compound; method; mean surface energy of the equilibrium shape [J/m²]; share of the equilibrium shape on its main form of face [%]; flatness of the equilibrium shape; elongation of the equilibrium shape; sphericity of the equilibrium shape; formation energy of a 5 nm particle [eV per atom]
chalcopyrite CuAlTe₂; DFT-r2SCAN; 0.42; 41; 1; 1.22; 0.92; -0.330